Simulation summary

Formula & Space group & Case & Functional & Heat of formation [eV atom⁻¹] & experimental value \\
\hline
GaMnLu & No. 129 & - & r²SCAN & -0.48 & - \\
V2CN & P4/mmm & no spin & r²SCAN & -0.85 & - \\
Pt3Lu5B & No. 193 & - & r²SCAN & -0.94 & - \\
KHAs2O6 & No. 5 & - & HSE & -1.26 & - \\
CrZrB4 & No. 65 & - & GGA-PBE & -0.72 & - \\
Zn4TlAs3 & P4/mmm & - & r²SCAN+rVV10 & -0.16 & - \\
NaCaAlF6 & P321 & - & PBE0 & -3.71 & - \\
tavorite LiFe(SO4)F & P-1 & - & r²SCAN+U & -2.02 & - \\
ZnRhGd & No. 62 & - & r²SCAN & -0.71 & - \\
Li3Ru4O9 & C2/m & - & r²SCAN & -1.32 & - \\
CuNaK2H6 & No. 139 & - & r²SCAN & -0.10 & - \\
ScNaI4 & No. 63 & - & r²SCAN+rVV10 & -1.32 & - \\
Fe4YGe2 & No. 58 & - & r²SCAN & -0.30 & - \\
FeVO4 & Cc & - & r²SCAN+U & -2.01 & FeVO4 (P-1): formation enthalpy -277.72 kcal/mol (298 K) \\
sodium lutetium fluoride & No. 123 & - & r²SCAN & -3.94 & - \\
cobalt(II) oxide & No. 136 & - & r²SCAN+U+rVV10 & -1.15 & CoO (cubic, Fm-3m): formation enthalpy -237.9 kJ/mol, or -1.233 eV/atom (298.15 K) \\